Calculated properties

monoclinic thulium pentaphosphide (TmP5) (space group P21/m)
functional: DFT-r2SCAN
NN P–P separation: 2.16 angstrom
Tm–P nearest-neighbor distance: 2.89 angstrom

Ni6Rh2Pt (space group C2/m)
functional: DFT-r2SCAN
avg. Bader charge (Ni): 0.16 e
avg. Bader charge (Rh): -0.20 e
avg. Bader charge (Pt): -0.56 e

orthorhombic Cs2VSe3 (space group Cmcm)
functional: r²SCAN+rVV10 shifted to the HSE06 gap
calculated E_onset − E_g: 0.12 eV
lowest photon energy with direct absorption coefficient α_dir ≥ 10 μm⁻¹: 1.60 eV
coefficient of direct absorption for 589 nm light: 7.7 per μm
limiting efficiency of a 0.5-micrometre-thick solar cell based on the direct absorption spectrum: 29.2 %

tetragonal GdRu2Ge2 (space group I4/mmm), Gd-155 Mossbauer data
functional: DFT-r2SCAN
Gd Mössbauer isomer shift with respect to a source in SmPd3: 0.51 mm/s
eQV_zz(Gd): -8.38 mm/s
electric field gradient (EFG) V_zz at gadolinium nuclei: -19.0 ×10²¹ V/m²
EFG asymmetry parameter η at the Gd site: 0.00

orthorhombic TiCu5 (space group Cmmm)
functional: DFT-r2SCAN
absorptive part of the interband relative permittivity at 0.5 eV: 67
absorptive part of the interband relative permittivity at 0.75 eV: 39
absorptive part of the interband relative permittivity at 1 eV: 27
absorptive part of the interband relative permittivity at 1.25 eV: 20
absorptive part of the interband relative permittivity at 1.5 eV: 16
absorptive part of the interband relative permittivity at 2 eV: 21

CaMoSbO6 (space group C2/c)
functional: r²SCAN+U
mean Mo spin magnetic moment including the spin polarization it induces: 1 μB

Cs2CeCl6 (space group P-3m1)
functional: r²SCAN+rVV10
electron DOS effective mass: 39 m0
conduction band effective density of states N_c at 300 K: 6.1e+21 per cm³
gap to the next-higher conduction band: 0.17 eV
hole mass: 4.1 m0
hole DOS effective mass: 8.2 m0
effective density of states for holes at T = 300 K: 5.9e+20 per cm³

monoclinic Ba3Pt2Ag4 (space group C2/m)
functional: DFT-r2SCAN
free-carrier plasma energy without interband screening: 3.30 eV
minimum principal-axis bare plasma energy ħω_p,min: 2.36 eV
energy of the lowest plasmon mode: 19.58 eV
solar absorptance of an opaque sample: 53 %
visible light transmittance of a 10 nm film: 39 %
width of the hyperbolic region: 0.00 eV

rhombohedral CaMg2Cu2Ge2 (space group R-3m)
functional: DFT-r2SCAN
absorption cross section per unit volume of a small sphere in water from 400 to 700 nm: 8.7 μm²/μm³
absorption cross section per unit volume of a small sphere in water from 700 to 1350 nm: 5.3 μm²/μm³

orthorhombic GaPSe4 (space group P222)
functional: DFT-HSE06
calculated smallest valence-to-conduction band separation at the same k-point: 2.57 eV
calculated band gap including spin-orbit coupling: 2.52 eV

monoclinic Ti9Te16 (space group P2/m)
functional: r²SCAN+rVV10
Ti 3d projected DOS at the Fermi level (states/eV per Ti atom): 1.09
Te 5s projected DOS at the Fermi level (states/eV per Te atom): 0.007
Te 5p projected DOS at the Fermi level (states/eV per Te atom): 0.14

monoclinic Cs3TlBr4 (space group P2/c)
functional: r²SCAN+rVV10
formation energy: -1.73 eV atom⁻¹

BaGaAl3 (space group I4mm)
functional: DFT-r2SCAN
K_0: 56 GPa

tetragonal Sc4AsS4 (space group I4/m)
functional: DFT-r2SCAN
free-carrier plasma energy without interband screening: 2.92 eV
minimum principal-axis bare plasma energy ħω_p,min: 2.77 eV
energy of the lowest plasmon mode: 1.05 eV
extent of the optically clear region above the plasmon energy: 0.11 eV
solar absorptance of an opaque sample: 67 %
visible light transmittance of a 10 nm film: 48 %

orthorhombic Ni5Ru (space group Cmmm)
functional: r²SCAN + spin-orbit coupling
magnetocrystalline anisotropy energy per unit volume: 1.47 MJ/m³
MCA energy: 0.10 meV per magnetic atom
magnetocrystalline anisotropy field μ₀H_A: 3.8 T
magnetic hardness parameter κ: 1.41
upper limit of the energy product: 186 kJ/m³
spin magnetization: 0.97 T

monoclinic TlTaS4 (space group C2/c)
functional: r²SCAN+rVV10
energy separation between the two highest valence bands: 0.05 eV